## Ca6Ni5O15 (P21)
r²SCAN+U results
magnetic moment per atom: 0.00 μB per atom

## C6H3Li2N3O7 (P21)
r²SCAN+rVV10 results
remark: without LO-TO splitting
top zone-centre optical mode: 3196 cm-1

## ScCrTeO6 (P-31c)
r²SCAN+U results
mean Sc on-site force constant: 187 N/m
mean Cr on-site force constant: 408 N/m
mean Te on-site force constant: 740 N/m
mean O on-site force constant: 242 N/m

## zinc(II) sulfide (P3m1)
DFT (r2SCAN) results
C11: 129 GPa
C12: 59.9 GPa
C13: 45.3 GPa
C33: 148 GPa
C44: 30.3 GPa
C14: 0.0 GPa